DFT results

With r²SCAN, we obtain for a Cu-on-Al substitution in GaAl3P4 (space group #215) (an ordered alloy) a dNN(Cu–P) at q = +1 of 2.32 Å, an off-center displacement of Cu (charge state +1) of 0.01 Å, a dNN(Cu–P) at q = -1 of 2.31 Å, an off-center displacement of Cu (charge state -1) of 0.01 Å, a dNN(Cu–P) at q = -2 of 2.29 Å and an off-center displacement of Cu (charge state -2) of 0.01 Å.